First-principles data

As1 Ga4 Sb3 [I4̄2m]; LDA; lowest optical phonon at the zone centre (negative if imaginary): 59.44 cm⁻¹